According to DFT-HSE06, Li₄Zn₃ [P6/mmm] (remark: doubtful: it includes the strain energy of another functional's geometry) has an energy of formation of -0.14 eV per atom.
According to DFT-HSE06, NaLiTiF₆ [P312] (remark: doubtful: it includes the strain energy of another functional's geometry) has an energy of formation of -3.36 eV per atom.
According to rev-vdW-DF2, Sr₂ZnO₂Cl₂ [C2/m] has an energy of formation of -2.48 eV per atom.
According to DFT-HSE06, CsAgAu2Se2 [C2/m] has an energy of formation of -0.58 eV per atom.